First-principles data

compound	system	functional	energy relative to the unstrained cell [meV/atom]	mean in-plane stress, positive in tension [GPa]
black orthorhombic CsPbI3	(001) plane strained biaxially by -0.5%	DFT (PBEsol)	0.161	-0.121